Simulation summary

r²SCAN+rVV10 run on trigonal W2SSeTe2 (space group P3m1, trigonal) finished: lattice parameter a = 3.385 angstrom, lattice constant c = 13.47 angstrom
DFT-PBEsol run on tetragonal yttrium gold copper antimonide (Y2AuCuSb4) (space group P-4m2, tetragonal) finished: lattice parameter a = 4.295 angstrom, lattice constant c = 9.832 angstrom
DFT-PBEsol run on orthorhombic CoNiCu2 intermetallic (space group Pmmm, orthorhombic) finished: lattice parameter a = 2.451 angstrom, b-axis lattice constant = 3.599 angstrom, lattice constant c = 4.927 angstrom, density = 9.349 g/cm³, mean nearest-neighbor separation = 2.451 angstrom, shortest nearest-neighbor distance = 2.451 angstrom
DFT-r2SCAN run on monoclinic ordered In0.25Ga0.75N (space group Cm, monoclinic) finished: lattice parameter a = 12.05 angstrom, b-axis lattice constant = 3.268 angstrom, lattice constant c = 11.40 angstrom, density = 6.356 g/cm³, mean nearest-neighbor separation = 1.971 angstrom, angle β between the conventional lattice vectors a and c = 117.8 deg
DFT-PBEsol run on orthorhombic magnesium chromium oxide (MgCrO4) (space group Cmcm, orthorhombic), Nb_Cr, 25% Nb doping finished: lattice parameter a = 5.552 angstrom, b-axis lattice constant = 8.453 angstrom, lattice constant c = 6.376 angstrom, average of the 4 shortest interatomic distances from the doping site = 1.838 angstrom, relative change in volume per atom = 3.158 %
DFT-PBEsol run on tetragonal barium strontium bismuth chloride (BaSrBiCl) (space group P4/mmm, tetragonal) finished: lattice parameter a = 4.667 angstrom, lattice constant c = 6.723 angstrom
DFT-PBE run on monoclinic Si4C3Sn (space group Cm, monoclinic) finished: lattice parameter a = 5.827 angstrom, b-axis lattice constant = 3.354 angstrom, lattice constant c = 11.71 angstrom, density = 3.878 g/cm³, mean nearest-neighbor separation = 1.955 angstrom, C–neighbour distance averaged over the 4 closest atoms = 1.979 angstrom
PBE+D3(BJ) run on monoclinic lead tin oxide (PbSn2O3) (space group P21/m, monoclinic), Bi_Sn (site 2 of 2), 1 of 8 replaced finished: lattice parameter a = 4.745 angstrom, b-axis lattice constant = 3.905 angstrom, lattice constant c = 11.70 angstrom, average of the 4 shortest interatomic distances from the doping site = 2.265 angstrom, relative change in volume per atom = -2.022 %
PBE+D3(BJ) run on 2H-MoSe2, Fe_Mo, 1 of 8 replaced finished: lattice parameter a = 3.280 angstrom, lattice constant c = 12.66 angstrom, average of the 6 shortest interatomic distances from the doping site = 2.454 angstrom, relative change in volume per atom = -0.345 %
DFT-PBEsol run on rhombohedral hafnium tantalum vanadium carbide (Hf2Ta2VC5) (space group R3m, rhombohedral) finished: lattice parameter a = 3.151 angstrom, lattice constant c = 38.34 angstrom
DFT-r2SCAN run on monoclinic magnesium zinc cadmium oxide (Mg4ZnCdO6) (space group Pm, monoclinic) finished: lattice parameter a = 5.290 angstrom, b-axis lattice constant = 3.042 angstrom, lattice constant c = 7.486 angstrom
DFT-r2SCAN run on tetragonal YOCl finished: lattice parameter a = 3.892 angstrom, lattice constant c = 6.695 angstrom [observed: a = 3.903, c = 6.597 Å (PbFCl type)]
DFT-r2SCAN run on orthorhombic magnesium zirconium titanium oxide (MgZrTiO5) (space group Amm2, orthorhombic), N_O (next to 2 Mg and 2 Ti), 5% N doping finished: lattice parameter a = 10.27 angstrom, b-axis lattice constant = 3.861 angstrom, lattice constant c = 10.12 angstrom, average of the 4 shortest interatomic distances from the doping site = 2.122 angstrom, relative change in volume per atom = 0.768 %
DFT-PBEsol run on wurtzite CdS (space group P63mc), Au substituting for Cd, 1 in 18 finished: lattice parameter a = 4.108 angstrom, lattice constant c = 6.707 angstrom, average of the 4 shortest interatomic distances from the doping site = 2.454 angstrom, relative change in volume per atom = -0.668 %
DFT-PBE run on Zr2CSn MAX phase finished: lattice parameter a = 3.379 angstrom, lattice constant c = 14.71 angstrom [observed: a = 3.358, c = 14.57 Å (211 MAX phase)]
r²SCAN+D3(BJ) run on monoclinic MoWS2Se2 (space group Pm, monoclinic) finished: lattice parameter a = 5.598 angstrom, b-axis lattice constant = 3.234 angstrom, lattice constant c = 12.72 angstrom, angle β between the conventional lattice vectors a and c = 90.48 deg
DFT-PBEsol run on rhombohedral NbTiCN (space group R3m, rhombohedral), Hf_Ti, 1 of 7 replaced finished: lattice parameter a = 3.076 angstrom, lattice constant c = 15.21 angstrom, average of the 6 shortest interatomic distances from the doping site = 2.201 angstrom, relative change in volume per atom = 1.673 %
DFT-PBE run on rhombohedral GaBP2 (space group R3m, rhombohedral), S_P (next to 3 B and 1 Ga), in-plane biaxial strain of +1.6%, (0001) orientation (pseudocubic {111}), 1-in-14 substitution finished: lattice parameter a = 3.602 angstrom, lattice constant c = 17.59 angstrom, average of the 4 shortest interatomic distances from the doping site = 2.438 angstrom, relative change in volume per atom = -0.293 %
DFT-PBE run on hcp Ag (space group P63/mmc), In substituting for Ag, 2.78% In finished: lattice parameter a = 2.937 angstrom, lattice constant c = 4.820 angstrom, average of the 12 shortest interatomic distances from the doping site = 2.963 angstrom, relative change in volume per atom = 0.559 %
DFT-PBEsol run on tetragonal NaGa4 intermetallic (space group I4/mmm, tetragonal), Zr_Na, 1 of 5 replaced finished: lattice parameter a = 4.249 angstrom, lattice constant c = 11.05 angstrom, average of the 16 shortest interatomic distances from the doping site = 3.399 angstrom, relative change in volume per atom = 0.151 %
DFT-PBEsol run on rhombohedral lithium zirconium molybdenum oxide (Li2ZrMoO6) (space group R3, rhombohedral), Ta_Mo, 1 of 4 replaced finished: lattice parameter a = 5.249 angstrom, lattice constant c = 14.04 angstrom, average of the 6 shortest interatomic distances from the doping site = 1.991 angstrom, relative change in volume per atom = 0.494 %
DFT-r2SCAN run on monoclinic indium gallium antimonide (In2GaSb3) (space group Cm, monoclinic) finished: lattice parameter a = 7.854 angstrom, b-axis lattice constant = 13.61 angstrom, lattice constant c = 4.528 angstrom
rVV10 run on WMoSe4 (space group Pmma) finished: lattice parameter a = 13.15 angstrom, b-axis lattice constant = 3.355 angstrom, lattice constant c = 5.812 angstrom
DFT-PBE run on cubic NiAsSe (space group P213, cubic), Te_Se, 1 of 8 replaced finished: lattice parameter a = 5.913 angstrom, average of the 4 shortest interatomic distances from the doping site = 2.564 angstrom, relative change in volume per atom = 1.706 %
rev-vdW-DF2 run on monoclinic cobalt nickel bromide (CoNiBr4) (space group C2/m, monoclinic) finished: lattice parameter a = 12.34 angstrom, b-axis lattice constant = 3.607 angstrom, lattice constant c = 6.374 angstrom, density = 5.193 g/cm³, mean nearest-neighbor separation = 2.537 angstrom, angle β between the conventional lattice vectors a and c = 99.63 deg
DFT-PBEsol run on Ge5Sn (space group I-4m2) finished: lattice parameter a = 4.119 angstrom, lattice constant c = 17.53 angstrom, density = 5.381 g/cm³, mean nearest-neighbor separation = 2.505 angstrom, closest contact distance among atoms other than hydrogen = 2.485 angstrom
DFT-PBE run on S-Al2CuMg, Ni_Cu, 25% Ni doping finished: lattice parameter a = 3.989 angstrom, b-axis lattice constant = 9.247 angstrom, lattice constant c = 7.130 angstrom, average of the 9 shortest interatomic distances from the doping site = 2.561 angstrom, relative change in volume per atom = -1.155 %
DFT-PBEsol run on rhombohedral tin lead telluride (SnPb3Te4) (space group R3m, rhombohedral) finished: lattice parameter a = 9.042 angstrom, lattice constant c = 11.07 angstrom
DFT-PBE run on orthorhombic HgSrPBr (space group Pmm2, orthorhombic), Sb_P, 1 of 8 replaced finished: lattice parameter a = 4.584 angstrom, b-axis lattice constant = 6.148 angstrom, lattice constant c = 4.587 angstrom, average of the 2 shortest interatomic distances from the doping site = 2.724 angstrom, relative change in volume per atom = 1.219 %
rev-vdW-DF2 run on GeSb2Se4 (space group R3m) finished: lattice parameter a = 4.022 angstrom, lattice constant c = 38.97 angstrom, density = 5.768 g/cm³, mean nearest-neighbor separation = 2.793 angstrom, mean spacing of neighbouring layers = 12.99 angstrom
DFT-PBEsol run on gallium antimonide (GaSb), Sn_Sb, 1 of 16 replaced finished: lattice parameter a = 6.109 angstrom, average of the 4 shortest interatomic distances from the doping site = 2.604 angstrom, relative change in volume per atom = -0.212 %
DFT-PBEsol run on orthorhombic cobalt nickel silicide (Co3NiSi8) (space group Cmmm, orthorhombic), Ru_Co (site 2 of 2), 1 of 6 replaced finished: lattice parameter a = 7.579 angstrom, b-axis lattice constant = 10.75 angstrom, lattice constant c = 3.787 angstrom, average of the 8 shortest interatomic distances from the doping site = 2.395 angstrom, relative change in volume per atom = 2.386 %